DFT results

At the r2SCAN level, the (10-11) facet of TaN [P-6m2] (WC-type structure, 17.2 Å slab, relaxed in the 1×1 cell, cut between atomic planes 1.59 Å apart, with Ta outermost on one side and N on the other, on the side cut with N outermost, for the Ta atom 0.26 Å below the outermost atom) (remark: r2SCAN probably overstates the clean faces' magnetism) shows an outward displacement from the bulk site of -0.02 Å, a lateral displacement from the bulk site of 0.07 Å, a Bader charge of 1.73 e, a shortest Ta-N distance of 2.072 Å and an atomic magnetic moment of 0.00 μB.